LiBiO₂ (Iba2, No. 45)
functional: r2SCAN
density: 6.87 g/cc
energy relative to competing phases: 7 meV per atom
cohesive energy: 3.98 eV/atom

Rb₄SnO₄ (P2₁/c, No. 14), start: r²SCAN
functional: G0W0@r2SCAN
minimum direct gap from r²SCAN-based G₀W₀: 4.82 eV
lowest direct bandgap relative to the fundamental bandgap (one-shot GW from r2SCAN): 0.05 eV

Be₅PdTe₆ (P4₂/mmc, No. 131)
functional: r2SCAN
density: 5.44 g/cc
energy relative to competing phases: 23 meV per atom
cohesive energy: 3.49 eV/atom

Li2CuSi2 (I41/amd)
functional: PBEsol
shear elastic modulus: 53 GPa
Young's modulus of elasticity: 130 GPa

MgAlSiBAs4 (I-4), temperature: 300
functional: r2SCAN
largest eigenvalue of κ_lat (r2SCAN, phonon BTE, T = 300 K): 37.30 W/mK
mean κ_lat at room temperature with no phonon–isotope scattering (r2SCAN phonon BTE): 36.27 W/mK
four-phonon contribution to the total scattering rate of heat-carrying phonons at room temperature (BTE, r2SCAN): 7.0 %
Λ at κ_cum/κ_L = 0.5 (r2SCAN phonon BTE, 300 K): 299.0 nm
phononic thermal conductivity κ_ph parallel to the crystallographic a axis at room temperature from the BTE at the r2SCAN level: 37.30 W/mK
κ_lat,b (300 K, BTE, r2SCAN): 37.30 W/mK

Sc₂Sb₃Te (P4mm, No. 99)
functional: r2SCAN
bulk modulus K: 68 GPa

Y₃CO (Fddd, No. 70), spin-orbit: if heavy
functional: r2SCAN
ω_log: 24.5 meV
λ × mean-squared phonon energy from r2SCAN (SOC correction included, if any): 337 meV²

InAl4N5 (I-4)
functional: r2SCAN+rVV10
formation energy from the elements: -1.33 eV/atom

6H-AlAs (P6₃mc, No. 186)
functional: r2SCAN
density: 3.70 g/cc
energy relative to competing phases: -625 meV per atom
cohesive energy: 3.86 eV/atom
observed: AlAs (F-43m): density 3.73 g/cm³ (300 K); AlAs (zincblende, F-43m): cohesive energy 179 kcal/mol

Hf₂(O₂)F₆ (Cmmm, No. 65)
functional: HSE06
calculated minimum direct band gap: 4.93 eV

1T-GeS2 (P-3m1)
functional: vdW-DF-cx
net magnetization: 0.00 μ_B/atom

La3BiO7 (Cmcm)
functional: DD-r2SCANH with spin-orbit coupling
smallest vertical gap relative to the band gap E_g, both from DD-r2SCANH: 0.25 eV